First-principles data

## C-type Y2O3, O vacancy defect next to Si incorporated on the Y sublattice, charge 0, spin 1/2, on the Y site with 6 O at a mean 2.28 Å, about C1 symmetry, nucleus: Y with 5 O at 2.14 to 2.36 Å, 3.83 Å from the atom with the most spin
r2SCAN on HSE06 geometries results
remark: this charge is never the stable one; the isotropic part lacks core polarization
isotropic ⁸⁹Y hyperfine coupling a: -10.6 MHz
axial ⁸⁹Y hyperfine coupling b (A∥ = a + 2b): -1.60 MHz